Calculated properties

At the PET-OMat-S (machine-learned potential) level, RbNaPb2Bi2 (space group P3m1) shows a lowest optical-branch frequency at the BZ center (negative for an imaginary mode) of 22.10 cm-1.

According to DFT-r2SCAN, ordered Hg0.4Zn0.6Se0.8Te0.2 (space group #44) has a lattice constant a of 4.186 Å, a b-axis length of 4.206 Å, a cell length c of 30.06 Å, a crystallographic density D_x of 6.530 g/cm^3 and a mean NN distance of 2.551 Å.